Computed values

Formula  System  Functional  Remark  Result
protonolysis reaction MoO₂Br₂(g) + N₂H₄(g) → MoO₂(NH₂NH)Br(g) + HBr(g)  -  CCSD(T)//ωB97X-D3(BJ)  the same calculation in ωB97M-V missed its lab check on transition metals' reaction enthalpies  reaction enthalpy at 298 K 19.9 kJ/mol
gas-phase ligand exchange Nb((CH3)3CN)(N(CH3)2)3 + AlH3 → NbH((CH3)3CN)(N(CH3)2)2 + AlH2(N(CH3)2)  -  PBE0-D3(BJ)//ωB97X-D3(BJ)  not checked against measurements  reaction enthalpy at 298 K -9.7 kJ/mol
the gas-phase ligand exchange Si(CH3)3(N(CH3)2) + AlH3 → SiH(CH3)2(N(CH3)2) + AlH2(CH3)  -  PBE0-D3(BJ)//ωB97X-D3(BJ)  not checked against measurements  reaction enthalpy at 298 K 2.0 kJ/mol
gas-phase reaction As(NEt2)3 → As(NHEt)(NEt2)2 + C2H4  -  ωB97M-V//PBE0-D3(BJ)  not checked against measurements  reaction enthalpy at 298 K 74.2 kJ/mol; Gibbs energy of reaction at 298 K and 1 bar 22 kJ/mol; Gibbs energy of reaction at 500 K and 1 bar -13 kJ/mol; Gibbs energy of reaction at 700 K and 1 bar -48 kJ/mol
the gas-phase ligand exchange ReCl5 + Si2H6 → ReHCl4 + SiH3SiH2Cl  -  PW6B95-D3(BJ)//ωB97X-D3(BJ)  not checked against measurements; strong spin-orbit coupling is left out  reaction enthalpy at 298 K -20.2 kJ/mol
gas-phase reaction Rh(cod)Cp → Rh(cyclo[CH2CH2CHCHCH2CHCHCH])Cp + H  cod: 1,5-cyclooctadiene  r²SCAN-D4//PBE0-D3(BJ)  not checked against measurements  reaction enthalpy at 298 K 350.2 kJ/mol
vapor-phase ligand metathesis of TiF₄ with SiH₂Cl₂ giving TiClF₃ and SiH₂ClF  -  ωB97M-V//ωB97X-D3(BJ)  not checked against measurements  reaction enthalpy at 298 K -14.8 kJ/mol; Gibbs energy of reaction at 100 °C and 1 bar -20.9 kJ/mol; Gibbs energy of reaction at 200 °C and 1 bar -22.4 kJ/mol; Gibbs energy of reaction at 300 °C and 1 bar -23.9 kJ/mol; Gibbs energy of reaction at 400 °C and 1 bar -25.4 kJ/mol
gas-phase reaction BH2N(CH3)2 → BN(CH3)2 + H2  -  r²SCAN+rVV10//PBE0-D3(BJ)  not checked against measurements  reaction enthalpy at 298 K 317.8 kJ/mol
gas-phase reaction AlH2(NiPr2) → AlH3 + iPrN=CMe2  -  CCSD(T)//PBE0-D3(BJ)  not checked against measurements  reaction enthalpy at 298 K 160.4 kJ/mol
gas-phase reaction Ru(EtCp)(dmpd) + HF → Ru(dmpd)F + EtCpH  dmpd: 2,4-dimethylpentadienyl  ωB97M-V//PBE0-D3(BJ)  not checked against measurements  reaction enthalpy at 298 K 210.7 kJ/mol; Gibbs energy of reaction at 298 K and 1 bar 192 kJ/mol; Gibbs energy of reaction at 500 K and 1 bar 179 kJ/mol; Gibbs energy of reaction at 700 K and 1 bar 167 kJ/mol
gas-phase abstraction Rh(EtCp)(chd) + H → Rh(cyclo[C(CH2CH2)CHCHCHCH])(chd) + H2  chd: 1,3-cyclohexadiene  r²SCAN-D4//ωB97X-D3(BJ)  the same calculation in ωB97M-V missed its lab check on transition metals' reaction enthalpies  reaction enthalpy at 298 K -28.9 kJ/mol
gas-phase abstraction reaction of SnCl₂ with SiH₃ to give SnCl and SiH₃Cl  -  PBE0-D3(BJ)//ωB97X-D3(BJ)  -  reaction enthalpy at 298 K -49.6 kJ/mol
gas-phase reaction RuHBr2 → RuBr + HBr  -  ωB97M(2)//PBE0-D3(BJ)  not checked against measurements; spin-orbit coupling is treated only roughly  reaction enthalpy at 298 K 210.6 kJ/mol
vapor-phase ligand metathesis of Ti(CH₃)Cl₃ with Al(CH₃)₃ giving Ti(CH₃)₂Cl₂ and Al(CH₃)₂Cl  -  PW6B95-D3(BJ)//ωB97X-D3(BJ)  not checked against measurements  reaction enthalpy at 298 K 3.8 kJ/mol
gas-phase abstraction Ni(tmeda)Cl2 + OH → Ni(CH3N(CH3)CH2CHN(CH3)CH3)Cl2 + H2O  tmeda: tetramethylethylenediamine  PW6B95-D3(BJ)//ωB97X-D3(BJ)  the same calculation in ωB97M-V missed its lab check on transition metals' reaction enthalpies; spin-contaminated  reaction enthalpy at 298 K -137.2 kJ/mol
gas-phase reaction RhCl(PF3)2 + SiH4 → RhH(PF3)2 + SiH3Cl  -  ωB97M(2)//PBE0-D3(BJ)  not checked against measurements  reaction enthalpy at 298 K 19.5 kJ/mol